First-principles data

According to MS1, Ag substituting for Zr (8-fold site) in Zr3GeO8 (I-42m) (1 in 6) has a total magnetic moment per cell of 0.999 μB and a maximum atom-resolved spin moment of 0.243 μB. According to DFT (PBEsol), an Au_Cd center in ordered Cd0.5Hg0.5Te (I-42d, No. 122) (sublattice concentration 1/8) (remark: doubtful) has a total magnetic moment per cell of 0.420 μB and a maximum atom-resolved spin moment of 0.056 μB. According to r2SCAN meta-GGA, a Fe_Cd center in wurtzite CdSe (P63mc, No. 186) (sublattice concentration 1/18) (remark: doubtful: the moment doesn't fit the electron count, so bands are partly filled on this k-mesh) has a total magnetic moment per cell of 4.115 μB and a maximum atom-resolved spin moment of 3.499 μB. At the r2SCAN+D3(BJ)-ATM level, an O_F center in OsRb2F2Br4 (C2/m, No. 12) (sublattice concentration 1/8) shows a total magnetic moment per cell of 7 μB and a maximum atom-resolved spin moment of 1.135 μB. At the rMS-RPBEl level, a neutral V_O center (site 2 of 3) in tavorite-type HFeSO5 (C2/c, No. 15) (cell size N_atoms = 32) (remark: not the ground state) shows a total magnetic moment per cell of 20 μB and a maximum atom-resolved spin moment of 4.187 μB. According to optB86b-vdW, an Au_Cu center in CuNaRb2F6 (Fm-3m, No. 225) (sublattice concentration 1/4) has a total magnetic moment per cell of 4 μB and a maximum atom-resolved spin moment of 1.061 μB. According to DFT (PBEsol), a neutral Ni vacancy (site 3 of 4) in Ni9InSn2 (P4/mmm) (48-atom cell) (remark: doubtful: two programs disagree under PBEsol) has a total magnetic moment per cell of 1.691 μB. According to DFT-LDA, Se substituting for Cl (site 3 of 3) in Zn2Cl3Br (Pmm2) (1 in 12) has a total magnetic moment per cell of 0.999 μB and a maximum atom-resolved spin moment of 0.357 μB. According to PBE0, Ta substituting for Cu in CuCNS (P63mc) (1 in 8) has a total magnetic moment per cell of 2 μB. According to BEEF-vdW, a Sb_Po center (site 1 of 3) in Tl2Po (P3, No. 143) (with 11.1% antimony) (remark: doubtful) has a total magnetic moment per cell of 0.004 μB and a maximum atom-resolved spin moment of 0.000 μB. At the r2SCAN+D3(BJ)-ATM level, a Re_Nb center in monoclinic wolframite NbScO4 (with 25% rhenium) shows a total magnetic moment per cell of 2 μB and a maximum atom-resolved spin moment of 1.014 μB. At the r2SCAN meta-GGA level, a Cl_O center (site 1 of 3) in GaYO3 (C2/c, No. 15) (sublattice concentration 1/24) shows a total magnetic moment per cell of 1 μB and a maximum atom-resolved spin moment of 0.070 μB.